transition-state theory on r²SCAN+rVV10 gives the reaction O-H* + Mo(NtBu)2(NMe2)2 → O-Mo(NtBu)2(NMe2)* + HNMe2 (Mo(NtBu)2(NMe2)2 = bis(tert-butylimido)bis(dimethylamido)molybdenum) at a full inhibitor layer of butylphosphonic acid (bound by BuPO3H2 + OH* → PC4H10O3* + H2O; 3.4 per nm²) on amorphous SiO2 with 4.1 OH per nm² (1.45 nm² cell, gas at 10 Pa) (remark: not checked against measurements; from a constrained structure, not a true saddle; one patch of a glass that a learned potential made; the slab has a lower form; with estimated vibrations) a log10 of the prefactor of the reaction from the adsorbed state in s⁻¹ (250 °C) of 7.8 and a log10 of the rate constant of the reaction from the adsorbed state in s⁻¹ (250 °C) of -38.2.
HSE06 hybrid DFT gives an N vacancy near the interface of pseudomorphic Al0.25Ga0.75N on GaN(0001) (3.6 Å into the GaN from interface 2, the N face, (000-1), of GaN against Al0.25Ga0.75N, at a site bonded to 4 Ga) (remark: one site in one model) a net spin moment (charge state -1) of 0.00 μB and a shortest distance across the vacancy, Ga-Ga (charge state -1) of 2.67 Å.
RPBE//rev-vdW-DF2 predicts that the bond scission of adsorbed IrF₂ that gives IrF* and F* on iridium (211) (remark: no saddle was found on the path; the top lies below the separated reactants or products) has an energy of the proposed path's top above the adsorbed reactant of -0.05 eV.
r²SCAN with half a core hole predicts that an O atom (neighbours Ga at 1.80 Å (which has 4 O), Ga at 1.92 Å (5 O), In at 2.05 Å (6 O); 3.41 Å from the defect) at an O vacancy (charge +2; the missing O was bonded to 2 Ga and 1 Zn; nearest metals Ga at 2.3 Å, Zn at 2.6 Å, Ga at 3.0 Å, Ga at 3.4 Å and Zn at 3.4 Å) in a-InGaZnO₄ (convolved with a 1 eV broadening function, energies calibrated on the observed peak of ZnO) (remark: not checked against measurements; a learned potential made the glass) has a peak cross-section of the O K-edge absorption (1st of 2 peaks) of 0.96 Mb and a peak cross-section of the O K-edge absorption (2nd of 2 peaks) of 1.29 Mb.
HSE06+rVV10 on r²SCAN+rVV10 geometries gives Ti single atom + V_Se(top) in free-standing InSe monolayer (adsorption from the upper side, 63 sheet atoms per supercell) a highest filled level relative to the vacuum (on the atom's side) of -5.21 eV and a lowest empty level relative to the vacuum (on the atom's side) of -3.92 eV.
binary-encounter-Bethe (BEB) theory on Hartree-Fock orbitals with an ωB97M-V threshold gives gaseous ZnH(OtBu) (name: (tert-butoxo)hydridozinc) (remark: not checked against measurements) a peak total electron-impact ionization cross section of 15.1 Å² and an electron energy at the peak of the ionization cross section of 82 eV.
HSE06 hybrid DFT gives Ti on Mo's site beside a vacancy of Te in free-standing monolayer 2H-MoTe2 (remark: such values missed their lab check) a transition level above valence band (0/-1) of 0.69 eV, a transition level below conduction band (0/-1) of 0.88 eV, a transition level relative to the vacuum level (0/-1) of -4.53 eV, a transition level above valence band (-1/-2) of 1.33 eV, a transition level below conduction band (-1/-2) of 0.24 eV and a transition level relative to the vacuum level (-1/-2) of -3.89 eV.
rev-vdW-DF2 gives Zn substituting for one Rh atom 4.5 Å beneath the stepped Rh(211) surface a height of Zn above the clean surface's top atoms of -4.55 Å, a displacement of Zn from the lattice site of 0.01 Å, a distance from Zn to the nearest Rh of 2.68 Å, a Bader charge of Zn of 0.45 e and a largest displacement of a host atom of 0.02 Å.
RPBE predicts that a regular Hf-O bond near the interface of amorphous HfO2 on amorphous InGa3Zn2O8 (3.0 Å into the amorphous HfO2 from interface 1, total charge 0, reaction: among the atoms of Hf-O + HF, a step that breaks O-Hf, O-H, O-Hf, O-Hf, Hf-O, Hf-O and Hf-F and forms Zn-O, O-Hf, O-Hf, O-Hf, O-Hf, O-Hf, O-H, Hf-F, Hf-O, Hf-F and Hf-O) (remark: one path at one site in one model; a more direct path may be much lower; may include a change elsewhere in the stack; more than one step, with one saddle converged; not checked against measurements) has an energy of the transition state relative to the neutral site alone and HF in the gas of 1.42 eV.
r²SCAN+rVV10 predicts that HNMe2 adsorbed on fluorinated rutile SnO2(110), with 4.7 terminal F and 4.7 bridging F per nm² (associative (non-dissociative) adsorption at 0.78 nm⁻²) (remark: the gap nearly closes, so it's sensitive to the cell and method) has a net Bader charge on the adsorbate of 0.73 e, a vacuum level shift on adsorption of -2.39 eV and a magnitude of the adsorbate's Hirshfeld spin moment of 0.75 μB.
r²SCAN+rVV10 on rev-vdW-DF2 geometries gives an ordered monolayer of the phosphonic acid C6H7O3P (R-PO(OH)2 → RPO3* + H2, R = phenyl) on unmodified tungsten (110) (4.72 molecules/nm², 2 per cell) (remark: this kind of calculation missed its lab check; such changes were mostly too negative) a change in work function on coating of -1.85 eV.
optB86b-vdW on r²SCAN geometries predicts that cobalt diffusion by exchange with a vacancy in orthorhombic nickel monosilicide (Pnma, #62) (Ni sublattice, paired with V_Ni, lattice parameters b < a < c) (remark: not checked against measurements; activation energies built on it missed their lab check) has a migration barrier (along [010]) of 2.56 eV, a upper bound on the migration barrier (in all three dimensions) of 2.90 eV and a top of the highest hop in which the guest moves (above the lowest guest-vacancy pair) of 2.56 eV.
r²SCAN-D4//ωB97X-D3(BJ) predicts that the gas-phase DEA channel Zn(OAc)₂ + e⁻ → Zn(OAc) + OAc⁻ (remark: not checked against measurements) has a thermochemical threshold energy at 0 K of 1.22 eV.
LAK ΔSCF on r²SCAN geometries predicts that an O atom (neighbours Ga at 1.85 Å (which has 3 O), Zn at 1.95 Å (4 O), In at 2.06 Å (6 O); 3.23 Å from the defect) at an O vacancy (charge 0; the missing O was bonded to 3 Ga; nearest metals Ga at 1.4 Å, Ga at 1.6 Å, Ga at 2.1 Å, Ga at 2.8 Å and Ga at 3.4 Å) in amorphous 1:4:1 indium-gallium-zinc oxide (remark: not checked against measurements; a learned potential made the glass) has a core-level O 1s binding-energy shift (relative to its element's mean in the defect-free film) of -1.18 eV.
r²SCAN+rVV10 gives a loss peak (mostly the Ge-H stretch of GeH bonded to three Si) in the infrared difference spectrum (after less before, reacting groups only, field normal to the surface, 20 cm-1 line width) of the step H* + H* → H2(g) (at two bonded surface atoms (Si-H and Ge-H)) on H-covered Si(110) (1.3 nm² cell) (remark: the product may have lower forms) a harmonic wavenumber of 2063 cm-1.
RPBE-D3//r²SCAN+rVV10 gives AlMe3 adsorbed on chlorinated monoclinic HfO2(-111), with 2.3 terminal Cl and 6.9 bridging Cl per nm² (associative (non-dissociative) adsorption at 0.76 nm⁻²) (remark: not checked against measurements; counts from the monomer, though the vapour can be largely dimers) an adsorption energy (negative if bound) of -0.54 eV.